- ZrIr2Co in C2/m, #12: r²SCAN+rVV10 (remark: doubtful: a missing or small moment may come from starting with too little spin, or none) density of states N(E) averaged over approximately EF ± 0.4 eV 0.862 states/eV per atom
- copper metavanadate (CuV2O6) in P-1, #2, (110) slab, 6.4 Å thick: WC (remark: doubtful: it includes the strain energy of another functional's geometry) E_surf 0.53 J/m²
- GeSb2Te4 in R3m, Cl substituting for Te (next to 6 Sb), 1 in 28: r²SCAN+rVV10 ΔE_sub -0.48 eV
- Cs2TiClBr5 in I4mm, #107: PBEsol second-order elastic constant C33 17.55 GPa, second-order elastic constant C44 7.69 GPa, Poisson's ratio (Hill) 0.271, polycrystalline longitudinal sound velocity 2.147 km s⁻¹, transverse wave speed cT in a polycrystalline solid 1.204 km s⁻¹, Debye temperature ΘD from the average sound velocity 124.7 K
- TlSbTeO6 in P312, (11-20) surface, 7.9 Å film: HISS calculated minimum direct band gap 3.976 eV
- GaAlN2 in R3m, #160, S substitutional on N (next to 1 Al and 3 Ga), 1 in every 16 substituted: r2SCAN a-axis lattice constant 3.174 Å, length of lattice vector c 31.25 Å, doped-site bond distance d_avg, averaged over the 4 nearest neighbours 2.254 Å, per-atom volume change ΔV/V0 4.245 %
- WMoS3Se, neutral vacancy on the Se sublattice in a sheet, 36-atom host supercell: GW (G₀W₀@PBEsol) calculated largest gap near EF 1.991 eV, calculated electronic gap between occupied and empty levels 1.991 eV
- La2Ni4Sb2CN in C2/m, #12: HSE06 density of states N(E) averaged over approximately EF ± 0.4 eV 0.395 states/eV per atom, enthalpy of mixing ΔH_mix from the Cmcm end members LaNi2SbN and LaNi2SbC -3.234 meV per atom
- Hf2CuAs4 in P-4m2, #115, Ni substitutional on Cu, 1 in every 4 substituted: PBEsol ΔE_sub -0.64 eV
- BaRh2Si2 in P2_1/c, #14, (010) slab, 10.0 Å thick: PBEsol density of states N(E) averaged over approximately EF ± 0.2 eV 0.486 states/eV per atom
- BaAu2SnSeS3 in P1, #1: r2SCAN electron effective mass 0.41 m_0
- KBiSSe in R3m, #160, (11-20) slab, 6.2 Å thick: PBEsol conduction band minimum below the vacuum level 3.39 eV
- W5Ta2Mo2 in Immm, #71: MACE-MPA-0 (machine-learned potential) formation energy per atom -0.11 eV atom⁻¹
- Zn2InSb2 in P-3m1, #164, (10-11) slab, 13.4 Å thick: HSEsol vacuum work function 4.45 eV
- Y3ZnAl2 in P4/mmm, Ga substituting for Al, 1 in 8: PBEsol ΔE_sub -0.36 eV
- FrSeO2F in P2_1/m, #11, (010) slab, 9.9 Å thick: HSE06 E_surf 0.16 J/m²